DFT results

Q: What does HSE06 on r2SCAN geometries give for an O atom (bonded to 2 In and 1 Ga; 3.72 Å from the defect) at an O vacancy holding one H (charge +1; as H on metal; the missing O was bonded to 2 In, 1 Ga and 1 Zn; nearest metals In at 2.0 Å, Zn at 2.1 Å, Ga at 2.2 Å, In at 2.8 Å and Zn at 3.2 Å) in a-InGaZnO4 (remark: such values missed their lab check; a learned potential made the glass)?
A: The oxygen-17 quadrupolar coupling C_Q is 5.76 MHz.

Task: estimate the HSE06 on r2SCAN geometries result for an O atom (bonded to 2 In, 1 Ga and 1 Zn at 1.89 to 2.36 Å) in a-InGaZnO (In:Ga:Zn = 1:1:2) (defect-free quenched configuration #1) (remark: such values missed their lab check; a learned potential made the glass).
Answer: oxygen-17 quadrupolar coupling C_Q 4.08 MHz

Task: estimate the LAK on r2SCAN geometries result for an O atom (bonded to 2 In, 1 Ga and 1 Zn; 3.88 Å from the defect) at interstitial H (charge +1; as a hydroxyl; nearest metals Zn at 2.4 Å, In at 2.5 Å, Ga at 2.5 Å, Ga at 2.5 Å and Zn at 2.6 Å) in a-InGaZnO (In:Ga:Zn = 2:1:2) (remark: such values missed their lab check; a learned potential made the glass).
Answer: oxygen-17 quadrupolar coupling C_Q -3.57 MHz

Q: What does HSE06 on r2SCAN geometries give for an O atom (bonded to 3 Ga at 1.87 to 1.91 Å) (the lower in coupling of 2 such) in a-Ga2O3 (defect-free quenched configuration #4) (remark: such values missed their lab check; a learned potential made the glass)?
A: The oxygen-17 quadrupolar coupling C_Q is 5.25 MHz.

Task: estimate the r²SCAN result for an O atom (bonded to 3 Zn; 3.39 Å from the defect) at an O vacancy holding two H (charge 0; as two H on metals; the missing O was bonded to 4 Zn; nearest metals Zn at 1.7 Å, Zn at 1.8 Å, Zn at 2.8 Å, Zn at 2.9 Å and Zn at 3.7 Å) in amorphous gallium zinc oxide with an atomic Ga:Zn ratio of 1:5 (remark: such values missed their lab check; a learned potential made the glass).
Answer: oxygen-17 quadrupolar coupling C_Q 2.60 MHz and EFG tensor asymmetry 0.18

Q: What does HSE06 on r2SCAN geometries give for an O atom (bonded to 2 Ga and 1 Zn; 3.16 Å from the defect) at interstitial H (charge +1; as a hydroxyl; nearest metals Zn at 2.4 Å, In at 2.5 Å, In at 2.8 Å, Ga at 2.9 Å and Zn at 2.9 Å) in a-InGaZnO (In:Ga:Zn = 1:3:2) (remark: such values missed their lab check; a learned potential made the glass)?
A: The oxygen-17 quadrupolar coupling C_Q is 4.60 MHz.

Q: What does r2SCAN with semicore states give for an O atom (bonded to 2 In and 1 Zn at 1.93 to 2.09 Å) in amorphous In-Ga-Zn oxide (In:Ga:Zn = 2:2:1) (defect-free, quenched sample 3) (remark: such values missed their lab check; a learned potential made the glass)?
A: The oxygen-17 quadrupolar coupling C_Q is 5.67 MHz.

Task: estimate the r2SCAN with semicore states result for an O atom (bonded to 3 In and 1 Zn at 1.99 to 2.28 Å) (the higher in coupling of 2 such) in a-InGaZnO (In:Ga:Zn = 10:1:1) (defect-free quenched configuration #2) (remark: such values missed their lab check; a learned potential made the glass).
Answer: oxygen-17 quadrupolar coupling C_Q 2.47 MHz